First-principles data

| Crystal | Symmetry | Theory | net magnetic moment μ [Bohr magnetons per atom] |
|---|---|---|---|
| Ag<sub>2</sub>CdZn | #123 | r2SCAN meta-GGA | 0.00 |
| YTe | #187 | DFT (PBEsol) | 0.34 |
| Na<sub>2</sub>MnI<sub>2</sub>Br<sub>2</sub> | #65 | r2SCAN+U | 0.00 |
| high-temperature clinoenstatite (MgSiO<sub>3</sub>) | - | r2SCAN meta-GGA | 0.00 |
| InO | #139 | HSE06 hybrid DFT | 0.00 |
| MgOsZnH<sub>6</sub> | #216 | r2SCAN+D3 | 0.00 |
| AgCdVO<sub>4</sub> | #113 | r2SCAN meta-GGA | 0.00 |
| O-phase Ti<sub>2</sub>NbAl | - | r2SCAN+rVV10 | 0.00 |